Simulation summary

* ZrTiSi in I4/mmm, #139, -1.2% biaxial strain in the (001) plane: r²SCAN volume 17.2 Å³ per atom
* Sn4SeTe3 in Pmmm, #47: r2SCAN0+SOC volume 30.8 Å³ per atom
* Ta4V3 in P6/mmm: r²SCAN volume 16.2 Å³ per atom
* Y2Ir2Ag in Immm, #71: PET-OMat-S (machine-learned potential) volume 21.0 Å³ per atom